Simulation summary

* V<sub>3</sub>S<sub>2</sub> [I4/mmm, no. 139]: optB88-vdW density of states within about 0.2 eV of the Fermi level 0.694 states/eV per atom
* YVB<sub>4</sub> [P6/mmm, no. 191]: PET-OMAD-S (machine-learned potential) volume 9.5 Å³ per atom